Computed values

## surface-hydroxylated m-HfO2(-111) (2.3 OH_t and 2.3 OH_br per nm²), C atom (bonded to H, 2 C and Hf; one of 10 alike) of intact adsorbed HfCp2Me2, 0.76 nm⁻² coverage
HSE06 ΔSCF on r2SCAN+rVV10 geometries results
remark: not checked against measurements
core-level C 1s binding-energy shift (relative to C bonded to H, 2 C and Hf in gaseous HfCp2Me2): -0.09 eV